First-principles data

DFT (r2SCAN) gives MnRhPdGa (space group No. 119) a ΔH_f of -0.65 eV atom⁻¹.
DFT (r2SCAN) predicts that La₂CoIr (space group No. 38) has a ΔH_f of -0.35 eV atom⁻¹.
DFT (r2SCAN) predicts that ScNi₄Ga (space group No. 65) has a ΔH_f of -0.43 eV atom⁻¹.
r2SCAN+U+rVV10 gives Mn₃F₈ (space group No. 9) a ΔH_f of -2.72 eV atom⁻¹.
DFT (r2SCAN) gives NaPuS₂ (space group No. 166) a ΔH_f of -1.94 eV atom⁻¹.
r2SCAN+rVV10 predicts that NiNF (space group No. 164) has a ΔH_f of -1.00 eV atom⁻¹.
DFT (r2SCAN) predicts that SmCoGe (space group Pnma) has a ΔH_f of -0.59 eV atom⁻¹.
r2SCAN+rVV10 predicts that K₃TlIn₂Br₆ (space group No. 12) has a ΔH_f of -1.36 eV atom⁻¹.
DFT (r2SCAN) predicts that ScRhCuZn (space group No. 119) has a ΔH_f of -0.51 eV atom⁻¹.
r2SCAN+rVV10 gives Ca₆P₂NBr₃ (space group No. 12) a ΔH_f of -1.74 eV atom⁻¹.
DFT (r2SCAN) predicts that ScAgIn (space group P-62m) has a ΔH_f of -0.40 eV atom⁻¹.
DFT (r2SCAN) gives TlCO3 (space group R-3) a ΔH_f of -1.22 eV atom⁻¹.
DFT (r2SCAN) predicts that Cs2(NO2)(NO3) (space group Ima2) has a ΔH_f of -1.03 eV atom⁻¹.
r2SCAN+U predicts that SrEuNiWO₆ (space group No. 216) has a ΔH_f of -2.60 eV atom⁻¹.
DFT (r2SCAN) predicts that NiCu₂Zn₅ (space group No. 139) has a ΔH_f of -0.13 eV atom⁻¹.
DFT (r2SCAN) gives SrCuMnS₃ (space group No. 11) a ΔH_f of -1.23 eV atom⁻¹.
DFT (r2SCAN) gives Tl2ZnPu3O12 (space group C2/m) a ΔH_f of -2.07 eV atom⁻¹.
DFT (r2SCAN) predicts that Sr₄Pd₃Cu (space group No. 25) has a ΔH_f of -0.48 eV atom⁻¹.
DFT (r2SCAN) gives Lu₅Ga₃ (space group No. 193) a ΔH_f of -0.55 eV atom⁻¹.
r2SCAN+rVV10 predicts that Rb₃K₂NaI₆ (space group No. 12) has a ΔH_f of -1.65 eV atom⁻¹.
DFT (r2SCAN) predicts that SrCuSn₃ (space group No. 107) has a ΔH_f of -0.34 eV atom⁻¹.
DFT (r2SCAN) gives Ca₂MgGa₄Al₃ (space group No. 115) a ΔH_f of -0.38 eV atom⁻¹.
DFT (r2SCAN) predicts that ordered SrSn₀.₅Ge₀.₅ (space group No. 38) has a ΔH_f of -0.74 eV atom⁻¹.
r2SCAN+rVV10 gives Tl₅AcTe₄ (space group No. 12) a ΔH_f of -0.70 eV atom⁻¹.